Simulation summary

formula, symmetry, method, result
rhombohedral RbClF6, No. 148, r2SCAN, electron mass m* in the basal (ab) plane 8.2 m0; effective electron mass in the c direction 5.9 m0
rhombohedral AcAl3(BO3)4, No. 155, r2SCAN, electron mass m* in the basal (ab) plane 1.9 m0; effective electron mass in the c direction 0.85 m0
monoclinic C5H6ClN3, No. 14, r²SCAN+rVV10, electron effective mass m* along a direction tilted 2° from the reciprocal axis a* 3.0 m0; electron effective mass along b 3.1 m0; electron effective mass me* at 2° from c 7.5 m0
monoclinic C8H16CaO9P2, No. 15, r²SCAN+rVV10, effective electron mass in the c direction 1.0 m0; electron effective mass along b 1.9 m0
hexagonal Gd3CuGeS7, No. 173, r2SCAN, electron mass m* in the basal (ab) plane 2.1 m0; effective electron mass in the c direction 1.2 m0
TiSnF6, C2/m, r2SCAN, me* (19° from [101]) 4.3 m0; electron effective mass along b 9.5 m0; me* (15° from [10−1]) 10 m0
Fr2TiTe3O12, R-3m, r2SCAN, electron mass m* in the basal (ab) plane 0.56 m0; effective electron mass in the c direction 0.46 m0
triclinic potassium radium bromide K2RaBr6, No. 2, r²SCAN+rVV10, me* (19° from [1−10]) 2.3 m0; me* (12° from [110]) 14 m0; electron effective mass along a direction 5° from the reciprocal axis c* 44 m0
rhombohedral sodium uranium sulfide Na4U3S8, No. 166, r²SCAN+rVV10, electron mass m* in the basal (ab) plane 2.0 m0
rhombohedral praseodymium aluminum hydride PrAlH6, No. 166, r2SCAN, electron mass m* in the basal (ab) plane 0.24 m0; effective electron mass in the c direction 0.91 m0
orthorhombic Ho(SeO3)Cl, No. 62, r2SCAN, electron effective mass along b 1.7 m0; electron effective mass me* along the a direction 9.8 m0; effective electron mass in the c direction 10 m0
monoclinic gallium vanadium fluoride GaVF4, No. 15, r²SCAN+U, effective mass of electrons at an angle of 10° to the crystallographic a axis 11 m0; electron effective mass along b 28 m0; electron effective mass along a direction 10° from the reciprocal axis c* 32 m0
orthorhombic indium hafnium oxide In2HfO5, No. 62, r2SCAN, electron effective mass me* along the a direction 0.27 m0; electron effective mass along b 0.28 m0; effective electron mass in the c direction 0.29 m0
triclinic C9H10ClN3O, No. 2, r²SCAN+rVV10, me* (12° from [110]) 2.5 m0; me* (23° from [1−10]) 5.1 m0
SrCrO3, P21/m, r²SCAN+U, me* (5° from [101]) 20 m0; electron effective mass along b 34 m0
orthorhombic K2HoWO4(PO4), No. 73, r2SCAN, electron effective mass me* along the a direction 2.1 m0; electron effective mass along b 6.1 m0; effective electron mass in the c direction 26 m0
"monoclinic silver(I,III) oxide", No. 14, r2SCAN, electron effective mass me* at 35° from c 0.29 m0; electron effective mass m* along a direction tilted 35° from the reciprocal axis a* 1.3 m0; electron effective mass along b 1.6 m0
KNiCl3, P63/mmc, r²SCAN+U, electron mass m* in the basal (ab) plane 6.8 m0; effective electron mass in the c direction 28 m0
triclinic niobium vanadium oxide NbV2O6, No. 1, r²SCAN+U, effective mass of electrons at an angle of 6° to the crystallographic a axis 2.6 m0; electron effective mass at 13° from the b axis 9.1 m0; electron effective mass along a direction 7° from the reciprocal axis c* 16 m0
monoclinic Sr2GeSe4, No. 4, r²SCAN+rVV10, electron effective mass me* at 2° from c 0.54 m0; electron effective mass along b 0.66 m0; electron effective mass m* along a direction tilted 2° from the reciprocal axis a* 8.8 m0
triclinic lithium scandium vanadium oxide Li3Sc2VO6, No. 2, r²SCAN+U, me* (22° from [111]) 1.8 m0; me* (15° from [10−1]) 3.2 m0; me* (13° from [1−10]) 8.9 m0
SrSnS3, R-3, r²SCAN+rVV10, electron mass m* in the basal (ab) plane 0.65 m0; effective electron mass in the c direction 0.60 m0
Rb6Si10O23, Amm2, r2SCAN, effective electron mass in the c direction 0.48 m0; electron effective mass along b 0.48 m0; electron effective mass me* along the a direction 0.50 m0
tetragonal GdOAt, No. 129, r²SCAN+rVV10, electron mass m* in the basal (ab) plane 6.7 m0; effective electron mass in the c direction 19 m0